Computed values

Crystal, Symmetry, System, Method, Remark, Result
monoclinic Pb4SSeTe2, "C2/m, #12", -, DFT (PBEsol), doubtful, hole mass (harmonic mean over directions) 0.106 m_e
trigonal Co6Ge2Si4Zr, "P3m1, #156", -, PET-OMat-S (machine-learned potential), -, bulk modulus 188 GPa
CaRuO3, Pnma, "(100) surface, 11.1 Å film", DFT (PBEsol), -, work function 4.6 eV
α-SeSn, "Pnma, #62", "2D slab, 1-layer", optB88-vdW, doubtful, cleavage energy 0.5 J/m2
rhombohedral SSb2SeTe, "R3m, #160", "2D slab, layer count 3", PBEsol+D3, -, theoretical band gap 0.2 eV
AsSSbTe2, -, "neutral vacant S site (VS) in a sheet, with +1.5% equibiaxial in-plane strain applied to a 35-atom cell", PBE+D3(BJ), doubtful, electron affinity 5.2 eV
orthorhombic Hf2N3Nb, "Cmcm, #63", -, DFT (PBEsol), -, volume 11 Å³/atom
orthorhombic O4SiZn2, "Pbam, #55", -, r2SCAN+D3(BJ), -, mean electron effective mass 0.31 m_e